At the HSE level, Sr2HgP2 in I4/mmm, No. 139 shows a theoretical electronic band gap of 0.90 eV.

At the HSE level, Na4Pt3O8 in R-3m, No. 166 shows a theoretical electronic band gap of 2.85 eV.